DFT results

r2SCAN meta-GGA run on BaMgCu2 [R-3m], Pb incorporated on the Mg sublattice (PbMg), 1/8 substitution finished: substitution energy = -0.41 eV
HSE06 hybrid DFT run on YIrSn [Pnma], Pt incorporated on the Ir sublattice (PtIr), 1/8 substitution finished: substitution energy = -0.78 eV
DFT (PBEsol) run on Ba2AgO6I [R-3], Se incorporated on the I sublattice (SeI), 1/4 substitution (remark: doubtful) finished: net spin moment of the cell = 0.257 μB, largest spin moment on one atom = 0.082 μB
PBEsol+U run on CaSnO3 [R-3], Cd substituting for Sn, 1 in 6 finished: net spin moment of the cell = 2 μB, largest spin moment on one atom = 0.301 μB
PET-OMat-S (machine-learned potential) run on SrMn2F6 [P-31m] finished: lowest optical phonon at the zone centre (negative if imaginary) = 96.93 cm⁻¹
HSE06 hybrid DFT run on Cd2Zn4SeTe5 [P3m1], neutral Te interstitial, 36-atom cell, from the pure elements (remark: doubtful: it includes the strain energy of another functional's geometry) finished: formation energy = 2.42 eV
HSE06 hybrid DFT run on ScNiGa2 [Cmcm], (010) surface, 14.2 Å film finished: work function = 3.43 eV
HSE06 hybrid DFT run on Sr4TiCoO8 [Cmmm] finished: largest spin moment on one atom = 1.026 μB
DFT (PBEsol) run on Zr2Ni2Sb, slab cut parallel to the (100) plane, about 10 Å thick, orientation given in the ordered crystal's axes, with gold in place of the outermost nickel finished: work function = 4.18 eV
PET-OMAD-S (machine-learned potential) run on Cd2Hg3S3Se2 [Imm2], neutral vacancy on the Hg sublattice (VHg) (site 3 of 3), relative to the pure elements, supercell of 30 atoms finished: formation energy = 2.42 eV
DFT (PBEsol) run on HfTa5Mo6 [Immm] finished: density of states within about 0.4 eV of the Fermi level = 0.887 states/eV per atom
HSE06 hybrid DFT run on CuNbO3 [R-3] (remark: doubtful) finished: hole mass (harmonic mean over directions) = 4.487 m_e